DFT results

1. Ag₃Pt(010) surface [C2/m, No. 12], 4.2 Å thick film: HSE06 calculated band gap 0.00 eV
2. MoTa₅(100) surface [C2/m, No. 12], 4.9 Å thick film: HSE12 calculated band gap 0.00 eV
3. RhCa₂F₈ [C2/m, No. 12]: HSE06 calculated band gap 2.16 eV
4. Ba2OHI, (100) film, about 12 Å thick (on the ordered crystal's own axes), with Sr for the outermost Ba: WC calculated band gap 3.60 eV